First-principles data

surface reaction CH3NCH(ads) + O(ads) → CH3NC(ads) + OH(ads) on Ru(0001) by RPBE//rev-vdW-DF2 (remark: not checked against measurements) → reaction energy with each species adsorbed separately 0.68 eV
bare Mo(110) slab, reaction GaMe3 → GaMe2* + Me* (GaMe3 = trimethylgallium) at a full inhibitor layer of (dimethylamino)trimethylsilane (bound by SiMe3(NMe2) → SiC5H14N* + ½ H2; 2.0 per nm²), less one molecule per cell,, 1.54 nm² supercell by optB88-vdW//r²SCAN+rVV10 (remark: not checked against measurements) → ΔEr for forming the adsorbed products from the non-interacting reactants -2.56 eV